| Compound | Symmetry | Theory | Result |
|---|---|---|---|
| orthorhombic Pt₅Pb | Cmmm, orthorhombic | HSE12s | electronic DOS in a window of about ±0.2 eV centered on the Fermi energy 0.433 states/eV per atom |
| tetragonal IrRh₂ | I4/mmm, tetragonal | DFT (LDA) | electronic DOS in a window of about ±0.2 eV centered on the Fermi energy 1.093 states/eV per atom; average vF 5.703 10⁵ m/s; ħω_p (directional average) 9.526 eV; unscreened plasma energy in the basal plane 9.782 eV; Drude plasma energy ħω_p along the c axis 8.994 eV; direction-averaged ρλ 3.838 10⁻¹⁶ Ω m² |
| shandite-type Ni₃In₂Se₂ | - | DFT (LDA) | electronic DOS in a window of about ±0.2 eV centered on the Fermi energy 0.562 states/eV per atom |
| trigonal Hf₂Zr₂As | P3̄m1, trigonal | DFT-PBEsol | electronic DOS in a window of about ±0.2 eV centered on the Fermi energy 0.836 states/eV per atom; Voigt–Reuss–Hill shear modulus 35.17 GPa; E_Hill 95.00 GPa; elastic constant C11 151.3 GPa; elastic constant C12 88.56 GPa; elastic constant C13 72.09 GPa |